Calculated properties

At the DFT-r2SCAN level, Cs2KCrF6 [Fm-3m] shows a net spin moment of 0.30 Bohr magnetons per atom. At the optB88-vdW level, CuCo2Sn2 [Pmma] ((100) biaxial strain, ε = -0.8%) shows a net spin moment of 0.10 Bohr magnetons per atom. At the LDA (VWN) level, FeCoGa [P6_3/mmc] shows a net spin moment of 1.02 Bohr magnetons per atom. According to DFT (LDA), MnCu3Zn4 [P4/mmm] has a net spin moment of 0.32 Bohr magnetons per atom. At the PBEsol+SOC level, NdAuIn3 [I4mm] shows a net spin moment of 0.71 Bohr magnetons per atom. At the DFT-r2SCAN level, Sr3RuFe2O9 [P-3m1] ((11-20) biaxial strain, ε = +0.5%) shows a net spin moment of 0.76 Bohr magnetons per atom. According to MS-PBEl, VHf2SSe5 [Cm] has a net spin moment of 0.12 Bohr magnetons per atom. According to AM05, FeAlGe [I4mm] has a net spin moment of 0.33 Bohr magnetons per atom. According to MS-PBEl, NiLu2S4 [Fd-3m] (remark: not the ground state) has a net spin moment of 0.29 Bohr magnetons per atom. At the DFT-r2SCAN level, TiVS3Se [Pm] shows a net spin moment of 0.18 Bohr magnetons per atom. At the DFT-PBEsol level, CaWMnP2 [I-4m2] shows a net spin moment of 0.45 Bohr magnetons per atom. At the OFR2 level, KReBr6 [R-3] shows a net spin moment of 0.25 Bohr magnetons per atom. According to DFT-PBEsol, IrCo4Ni3 [C2/m] has a net spin moment of 1.09 Bohr magnetons per atom. According to HSE12s, AgCrP2S6 [P2/c] (-2.4% uniaxial strain along [001]) (remark: not the ground state) has a net spin moment of 0.30 Bohr magnetons per atom. At the DFT-HSE06 level, Tm2PdPtSb2 [P-4m2] shows a net spin moment of 0.67 Bohr magnetons per atom. According to WC, Sr2CrTaO6 [P4/mbm] (opposite spins on successive (100) layers) has a net spin moment of 0.00 Bohr magnetons per atom.